Computed values

HfSiO4 with an amorphous structure, one N2 molecule, most stable site in a single supercell, center 2.74 Å from the nearest unperturbed host atom, shortest guest–host distance d(N–O) = 2.69 Å
functional: r2SCAN+rVV10
remark: not checked against measurements; a learned potential made the glass
solution energy (from the free gas, negative if bound): -0.04 eV
zero-point correction to the solution energy: 0.04 eV